{"formula": "crystalline Cr on amorphous Al2O3 with 7 O/nm² between them", "xc": "r2SCAN meta-GGA", "remark": "a learned potential made the glass", "work function of the parted electrode [eV]": 5.395, "unrelaxed work of separation [J/m²]": 1.090}
{"formula": "P4/nmm PbBrF(001) on P42/nmc HfO2(001)", "xc": "r2SCAN+rVV10 with HSE06 band edges", "valence offset (film less substrate) [eV]": 1.30}
{"formula": "magnesium hydroxide (0001)/nickel(111) interface", "xc": "r2SCAN+rVV10", "remark": "an idealized interface; this method failed its lab check", "inverse interface capacitance with relaxed ions [m²/F]": -1.3, "added equivalent oxide thickness with relaxed ions [Å]": -0.5}
{"formula": "tantalum dioxide (100)/RbSmS2(10-14) interface", "xc": "r2SCAN+rVV10", "shortest distance across [Å]": 2.26, "interface dipole [eV]": 2.49}